Calculated properties

| Compound | Space group | Functional | Modulus of elasticity in shear [GPa] | Young modulus [GPa] | Poisson's ratio (μ) | ρ [g/cc] | Bulk modulus B [GPa] | Universal anisotropy factor A_U |
|---|---|---|---|---|---|---|---|---|
| Sc2NiZn | P4/mmm, No. 123 | r2SCAN meta-GGA | 48.1 | 124 | 0.29 | 5.22 | 96.3 | 0.21 |